Ti on the Al sublattice at the Σ9 (221)[1-10] symmetric tilt GB of CsCl-ordered NiAl, one Al atom replaced by solute per 0.74 nm² of GB, 2.7 Å from the boundary plane; r²SCAN (remark: not checked against measurements); energy of the segregated solute minus that of the solute on a substitutional site in bulk NiAl: -0.36 eV